DFT results

[r2SCAN] C7V8 (P4_332, No. 212), isolated Mg impurity: Mg solution energy E_sol = 1.19 eV, enthalpy of solution of Mg at saturation = 1.19 eV, misfit volume of Mg = 2.4 Å³
[r2SCAN] Hf3Si2 (P4/mbm, No. 127), isolated Mg impurity: Mg solution energy E_sol = 0.42 eV, enthalpy of solution of Mg at saturation = 0.42 eV, misfit volume of Mg = -0.9 Å³, solute–vacancy binding energy of magnesium = 0.49 eV
[r2SCAN] CNb3 (Pmmn, No. 59), isolated Mg impurity: Mg solution energy E_sol = 1.50 eV, enthalpy of solution of Mg at saturation = 1.50 eV, misfit volume of Mg = 2.3 Å³
[r2SCAN] YTa2N4 (Cmcm), dilute Mg solute: Mg solution energy E_sol = -1.56 eV, enthalpy of solution of Mg at saturation = -0.13 eV, misfit volume of Mg = 0.3 Å³
[r2SCAN] Co8Ir (I4/mmm, No. 139), isolated Mg impurity: Mg solution energy E_sol = 0.36 eV, enthalpy of solution of Mg at saturation = 1.59 eV, misfit volume of Mg = 4.3 Å³
[r2SCAN] Co3Ir (Pm-3m, No. 221), isolated Mg impurity: Mg solution energy E_sol = -0.10 eV, enthalpy of solution of Mg at saturation = 1.14 eV, misfit volume of Mg = 4.0 Å³
[r2SCAN] Mo3N2 (R-3m, No. 166), isolated Mg impurity: Mg solution energy E_sol = -0.97 eV, enthalpy of solution of Mg at saturation = 1.12 eV, misfit volume of Mg = 0.1 Å³
[r2SCAN] GaNTa2 (P6_3/mmc, No. 194), isolated Mg impurity: Mg solution energy E_sol = -0.27 eV, enthalpy of solution of Mg at saturation = 0.55 eV, misfit volume of Mg = -0.3 Å³
[r2SCAN] RuB (P-6m2), dilute Mg solute: Mg solution energy E_sol = 2.08 eV, enthalpy of solution of Mg at saturation = 2.60 eV, misfit volume of Mg = 3.4 Å³
[r2SCAN] AlB2-type NbB2 (P6/mmm), dilute Mg solute: Mg solution energy E_sol = -0.59 eV, enthalpy of solution of Mg at saturation = -0.33 eV, misfit volume of Mg = -0.5 Å³
[r2SCAN] Co5Si2B (I4/mcm), dilute Mg solute: Mg solution energy E_sol = 0.87 eV, enthalpy of solution of Mg at saturation = 1.18 eV, misfit volume of Mg = 4.5 Å³
[r2SCAN] Co2N (Pnnm), dilute Mg solute: Mg solution energy E_sol = -1.00 eV, enthalpy of solution of Mg at saturation = 0.53 eV, misfit volume of Mg = 4.7 Å³
[r2SCAN] iron digermanide (I4/mcm, No. 140), isolated Mg impurity: Mg solution energy E_sol = -0.20 eV, enthalpy of solution of Mg at saturation = 0.33 eV, misfit volume of Mg = 2.9 Å³
[r2SCAN] Co8Mn3Si5 (Pm-3m, No. 221), isolated Mg impurity: Mg solution energy E_sol = -0.02 eV, enthalpy of solution of Mg at saturation = 0.09 eV, misfit volume of Mg = 2.3 Å³
[r2SCAN] N6ScTi4 (Cmcm, No. 63), isolated Mg impurity: Mg solution energy E_sol = -2.08 eV, enthalpy of solution of Mg at saturation = 0.20 eV, misfit volume of Mg = 0.2 Å³
[r2SCAN] ordered Hf0.5Ti0.5N (R-3m, No. 166), isolated Mg impurity: Mg solution energy E_sol = -1.34 eV, enthalpy of solution of Mg at saturation = 0.00 eV, misfit volume of Mg = -3.1 Å³